Computed values

According to HSE06, the point defect Br<sub>Se</sub> in triclinic GaSe<sub>2</sub> (P1, triclinic) (site 1a at 0.5 0.89 0.24) has a transition level above valence band (+1/-1) of 1.01 eV and a transition level below conduction band (+1/-1) of 0.59 eV.
According to r²SCAN+rVV10 with HSE06 band edges, the point defect V<sub>C</sub> in triclinic C<sub>22</sub>H<sub>8</sub>F<sub>8</sub> (P-1, triclinic) (site 2i at 0.37 0.57 0.68) has a transition level above valence band (0/-1) of 2.79 eV, a transition level below conduction band (0/-1) of 0.64 eV, a transition level above valence band (-1/-2) of 3.41 eV and a transition level below conduction band (-1/-2) of 0.02 eV.
According to r²SCAN+rVV10 with HSE06 band edges, the point defect V<sub>Ga</sub> in cubic ordered Ga<sub>0.75</sub>Al<sub>0.25</sub>Sb (P-43m, cubic) (remark: further charges may be stable) has a transition level above valence band (-1/-2) of 0.31 eV, a transition level below conduction band (-1/-2) of 0.75 eV, a transition level above valence band (-2/-3) of 0.49 eV and a transition level below conduction band (-2/-3) of 0.58 eV.
At the DD-RSH-CAM level, Ti on Nb's site in NbO(AsO4) (P4/n) shows a transition level above valence band (0/-1) of 2.99 eV and a transition level below conduction band (0/-1) of 3.34 eV.
According to DD-RSH-CAM, Na on Pb's site in NaPbB5O9 (P21/c) (remark: further charges may be stable) has a transition level above valence band (0/-1) of 2.48 eV and a transition level below conduction band (0/-1) of 5.37 eV.
According to r²SCAN with HSE06 band edges, Bi on Sc's site in BiScO3 (R3c) (remark: further charges may be stable) has a transition level above valence band (+2/0) of 1.59 eV and a transition level below conduction band (+2/0) of 2.69 eV.
According to HSE06, interstitial Ag in ε-Ag2V4O11 (C2/m) has a transition level above valence band (+1/0) of 1.87 eV and a transition level below conduction band (+1/0) of 0.03 eV.
According to r²SCAN with HSE06 band edges, the point defect S<sub>O</sub> in triclinic O<sub>9</sub>P<sub>2</sub>Ti<sub>2</sub> (P-1, triclinic) (site 2i at 0.13 0.78 0.98) has a transition level above valence band (+2/+1) of 1.46 eV, a transition level below conduction band (+2/+1) of 3.34 eV, a transition level above valence band (+1/0) of 1.77 eV and a transition level below conduction band (+1/0) of 3.03 eV.
According to r²SCAN with HSE06 band edges, substitutional vanadium on the copper site in hexagonal CuLa<sub>3</sub>S<sub>7</sub>Si (P6<sub>3</sub>, hexagonal) (remark: further charges may be stable) has a transition level above valence band (+3/+2) of 0.17 eV, a transition level below conduction band (+3/+2) of 2.50 eV, a transition level above valence band (+2/+1) of 1.07 eV and a transition level below conduction band (+2/+1) of 1.60 eV.
At the HSE06 level, the point defect F<sub>S</sub> in orthorhombic S<sub>3</sub>SnZr (Pnma, orthorhombic) (site 4c at 0.17 0.25 0.49) shows a transition level above valence band (+1/0) of 1.50 eV and a transition level below conduction band (+1/0) of 0.02 eV.
At the r²SCAN with HSE06 band edges level, the point defect P<sub>Si</sub> in barium tetragermanate-type BaO<sub>9</sub>Si<sub>4</sub> (P321, trigonal) (site 6g at 0.15 0.66 0.41) shows a transition level above valence band (+1/-1) of 5.00 eV and a transition level below conduction band (+1/-1) of 1.46 eV.
At the HSE06 level, the point defect V<sub>Se</sub> in orthorhombic Ag<sub>2</sub>PSe<sub>3</sub> (P2<sub>1</sub>2<sub>1</sub>2<sub>1</sub>, orthorhombic) (site 4a at 0.24 0.2 0.79) shows a transition level above valence band (0/-2) of 1.39 eV and a transition level below conduction band (0/-2) of 0.48 eV.
At the HSE06 level, interstitial O in Tm3B5O12 (Pmna) (remark: 4f levels left out) shows a transition level above valence band (+2/+1) of 0.86 eV, a transition level below conduction band (+2/+1) of 6.31 eV, a transition level above valence band (+1/0) of 0.92 eV, a transition level below conduction band (+1/0) of 6.25 eV, a transition level above valence band (0/-1) of 3.70 eV and a transition level below conduction band (0/-1) of 3.47 eV.
At the DD-RSH-CAM level, C on N's site in BaSi6ON8 (Imm2) (site 4d at 0 0.31 0.81) shows a transition level above valence band (0/-1) of 2.46 eV and a transition level below conduction band (0/-1) of 4.27 eV.
At the HSE06 level, interstitial H in Sr3WO6 (R-3) shows a transition level above valence band (+1/-1) of 3.83 eV and a transition level below conduction band (+1/-1) of 0.90 eV.
According to HSE06, the point defect Br<sub>Te</sub> in tetragonal ordered Ba<sub>0.5</sub>Ca<sub>0.5</sub>Te<sub>2</sub> (P4/nbm, tetragonal) has a transition level above valence band (0/-1) of 0.07 eV and a transition level below conduction band (0/-1) of 0.79 eV.
According to DD-RSH-CAM, the point defect V<sub>C</sub> in monoclinic CdC<sub>4</sub>N<sub>2</sub>H<sub>4</sub>Cl<sub>2</sub> (C2/m, monoclinic) has a transition level above valence band (+2/+1) of 1.15 eV, a transition level below conduction band (+2/+1) of 4.58 eV, a transition level above valence band (+1/0) of 2.97 eV, a transition level below conduction band (+1/0) of 2.76 eV, a transition level above valence band (0/-1) of 4.39 eV and a transition level below conduction band (0/-1) of 1.34 eV.
At the HSE06 level, V on Zn's site in α-Zn2V2O7 (C2/c) shows a transition level above valence band (+3/+2) of 0.48 eV, a transition level below conduction band (+3/+2) of 3.56 eV, a transition level above valence band (+2/+1) of 1.86 eV, a transition level below conduction band (+2/+1) of 2.18 eV, a transition level above valence band (+1/0) of 3.25 eV and a transition level below conduction band (+1/0) of 0.79 eV.
According to HSE06, the point defect V<sub>W</sub> in 2H-S<sub>2</sub>W has a transition level above valence band (0/-1) of 0.41 eV, a transition level below conduction band (0/-1) of 1.25 eV, a transition level above valence band (-1/-2) of 1.14 eV and a transition level below conduction band (-1/-2) of 0.51 eV.
At the DD-RSH-CAM level, the point defect Ge<sub>i</sub> in orthorhombic ordered Sn<sub>0.25</sub>Ge<sub>0.75</sub>O<sub>2</sub> (Immm, orthorhombic) (remark: further charges may be stable) shows a transition level above valence band (+4/+2) of 3.18 eV, a transition level below conduction band (+4/+2) of 1.48 eV, a transition level above valence band (+2/+1) of 4.59 eV, a transition level below conduction band (+2/+1) of 0.07 eV, a transition level above valence band (+1/0) of 4.64 eV and a transition level below conduction band (+1/0) of 0.02 eV.
At the HSE06 level, the point defect N<sub>S</sub> in tetragonal Cu<sub>2</sub>La<sub>2</sub>O<sub>2</sub>STe (P4mm, tetragonal) (remark: further charges may be stable) shows a transition level above valence band (0/-1) of 0.43 eV and a transition level below conduction band (0/-1) of 1.88 eV.
According to PBE0, the point defect W<sub>Hf</sub> in o-HfO<sub>2</sub> (Pca2<sub>1</sub>, orthorhombic) (remark: some electrons of W_Hf(-4) may be the host's own; some electrons of W_Hf(-6) may be the host's own; W_Hf(-6) may not be converged; the host may rearrange around W_Hf(-6)) has a transition level above valence band (-4/-6) of 6.20 eV.
According to r²SCAN with HSE06 band edges, the point defect Mg<sub>Si</sub> in 4H-CSi (P6<sub>3</sub>mc, hexagonal) (site 2a at 0 0 0) (remark: further charges may be stable) has a transition level above valence band (-1/-2) of 1.28 eV and a transition level below conduction band (-1/-2) of 1.86 eV.
At the r²SCAN with HSE06 band edges level, the point defect Si<sub>Mg</sub> in tetragonal CaMg<sub>3</sub>N<sub>4</sub>Si (I4<sub>1</sub>/a, tetragonal) (site 16f at 0.03 0.09 0.56) (remark: further charges may be stable) shows a transition level above valence band (+2/+1) of 3.20 eV, a transition level below conduction band (+2/+1) of 0.50 eV, a transition level above valence band (+1/0) of 3.49 eV and a transition level below conduction band (+1/0) of 0.21 eV.